{"formula": "Co₄PdNi₃", "sg": "No. 12", "case": "neutral antisite nickel on the cobalt sublattice (next to 9 Co and 3 Ni), 32-atom cell, μ_i = μ_i(pure element)", "xc": "SevenNet-0 (machine-learned potential)", "energy of formation [eV]": 0.1}
{"formula": "ZrRu2Si2", "sg": "I4/mmm", "xc": "DFT-HSE06", "near-Fermi-level density of states (DOS, window half-width ≈ 0.4 eV) [states/eV per atom]": 0.268, "G_VRH [GPa]": 99.65, "Young's modulus E in the Hill approximation [GPa]": 258.2, "elastic tensor component C11 [GPa]": 344.1, "elastic tensor component C12 [GPa]": 158.7, "elastic tensor component C13 [GPa]": 136.3}
{"formula": "ZnN₆", "sg": "No. 1", "case": "nickel incorporated on the zinc sublattice, on 1 of 4 sublattice sites", "xc": "DFT-PBEsol", "remark": "doubtful: it relaxed to a cell whose proportions differ from the given one's by over 8%", "net spin magnetisation per cell [μB]": 2, "largest local magnetic moment (spin contribution) [μB]": 1.373}
{"formula": "GaAl₂As₃", "sg": "No. 6", "case": "zinc incorporated on the aluminum sublattice (site 4 of 4), 6.25% Zn-doped", "xc": "DFT-r2SCAN", "lattice parameter along the a axis [angstrom]": 6.948, "lattice constant b [angstrom]": 4.012, "lattice constant c [angstrom]": 9.816, "average of the 4 shortest interatomic distances from the doping site [angstrom]": 2.447, "relative change in volume per atom [%]": -0.136}
{"formula": "CuI2Br", "sg": "P21/m", "case": "(001) surface, 10.3 Å film", "xc": "DFT-HSE06", "theoretical minimum direct energy gap [eV]": 0.797}
{"formula": "LuScB₂O₆", "sg": "No. 148", "xc": "SCAN+rVV10", "atomic volume [Å^3/atom]": 11}
{"formula": "Y6In2O", "sg": "Fm-3m", "case": "neutral In vacancy, 36-atom cell, from the pure elements", "xc": "BEEF-vdW", "remark": "doubtful: it includes the strain energy of another functional's geometry", "energy of formation [eV]": 3.7}
{"formula": "ordered Sc₀.₂In₀.₄Al₀.₂Ga₀.₂N", "sg": "No. 8", "xc": "DFT (LDA)", "formation enthalpy [eV/atom]": -0.9}
{"formula": "Hf2Zn2Ga", "sg": "Cmmm", "xc": "DFT (LDA)", "near-Fermi-level density of states (DOS, window half-width ≈ 0.2 eV) [states/eV per atom]": 0.470}
{"formula": "AgCo₂NiF₈", "case": "(010) surface slab, film thickness ~10 Å, plane indexed on the ordered lattice, H replacing the outermost F atoms", "xc": "DFT-HSE06", "E_vac − E_F [eV]": 5.4}
{"formula": "CsSnSbBr₆", "sg": "No. 149", "xc": "DFT-HSE06", "theoretical minimum direct energy gap [eV]": 3.277}
{"formula": "SiSSe", "sg": "C2/m", "xc": "GW (G0W0 from r2SCAN)", "theoretical widest DOS gap near the Fermi level E_F [eV]": 4.207, "theoretical E_gap (HOMO-LUMO) [eV]": 4.207}
{"formula": "RhPd₂In₄", "sg": "No. 139", "case": "neutral antisite indium on the rhodium sublattice, 28-atom supercell", "xc": "DFT-PBEsol", "near-Fermi-level density of states (DOS, window half-width ≈ 0.4 eV) [states/eV per atom]": 0.408}
{"formula": "Sr₄ZnIn(110) surface", "sg": "No. 123", "case": "slab thickness = 8.4 Å", "xc": "DFT-HSE06", "near-Fermi-level density of states (DOS, window half-width ≈ 0.2 eV) [states/eV per atom]": 0.738}
{"formula": "ZnGeO₃", "sg": "No. 62", "case": "arsenic incorporated on the zinc sublattice, on 1 of 8 sublattice sites", "xc": "DFT (LDA)", "remark": "doubtful: it includes the strain energy of another functional's geometry", "energy of substitution [eV]": 3.5}
{"formula": "Ga₂Al₂NP₃(112̄0) surface", "sg": "No. 160", "case": "slab thickness = 7.3 Å", "xc": "SevenNet-0+D3(BJ) (machine-learned potential)", "surface energy [J/m^2]": 0.8}